DFT results

ZrZn₂Ge [P4/mmm] / HSE06 hybrid DFT / bulk modulus: 108 GPa
LaLuY₂O₆ [Pm] / GAM / bulk modulus: 122 GPa
WC-type MoC / DFT (PBEsol) / bulk modulus: 373 GPa
RbBiSeTe [R3m] / PET-MAD-S 1.6 (machine-learned potential) / bulk modulus: 29 GPa
Ti2WNi [P4/mmm] / DFT (PBEsol) / bulk modulus: 185 GPa
MoW3Se12 [R-3] / DFT (PBEsol) / bulk modulus: 91 GPa
InSbTeO6 [P312] / MACE-MPA-0 (machine-learned potential) / bulk modulus: 69 GPa
K₂CdGeCl₆ [R3] / PET-OMat-S (machine-learned potential) / bulk modulus: 25 GPa
CaNbNO₂ [P4mm] / DFT-LDA / bulk modulus: 114 GPa
HfIn2 [P4/mmm] / DFT (PBEsol) / bulk modulus: 80 GPa
Ba2GeO4 [Fddd] / HSE06 hybrid DFT / bulk modulus: 72 GPa
ordered Al₀.₅In₀.₅SiS₃ [Cm] / HSE06+D3(BJ) / bulk modulus: 39 GPa